First-principles data

Calculations on carbon incorporated on the aluminum sublattice (C_Al) in alpha-aluminium oxide (space group R-3c, No. 167) (net spin 2 μB at charge +3 and 1 μB at charge +2) with DD-r2SCAN + one-dimensional multiphonon theory with HSE06 coupling (remark: the repulsion is overstated; such values missed their lab check badly, and real capture can be far faster) yield a direct multiphonon-emission cross section for valence-band hole capture at 300 K, q = +2 of 2.2e-20 cm².
With r2SCAN + one-dimensional multiphonon theory with HSE06 coupling, we obtain for As on Si's site next to interstitial Cl in diamond cubic Si (space group Fd-3m) (net spin 0 μB at charge +2 and 1 μB at charge +1) (remark: one charge is never the lowest (negative U); the pair isn't bound at some charges; from an extrapolated curve; such values missed their lab check badly, and real capture can be far faster) a direct multiphonon-emission cross section for valence-band hole capture at 300 K, q = +1 of 1.4e-17 cm².
Calculations on nitrogen incorporated on the oxygen sublattice neighboring tin incorporated on the gallium sublattice (N_O–Sn_Ga) in IGZO (space group P2/m, No. 10) (with its cations ordered, on the O site with 2 Ga + 2 Zn neighbours at a mean 2.03 Å, net spin 1 μB at charge +3 and 0 μB at charge +2) with DD-r2SCAN + one-dimensional multiphonon theory with HSE06 coupling (remark: one charge is never the lowest (negative U); the pair isn't bound at some charges; other routes probably dominate; such values missed their lab check badly, and real capture can be far faster) yield a σ_n(T = 300 K) for direct multiphonon capture of an electron at a defect of charge +3 of 5.8e-18 cm².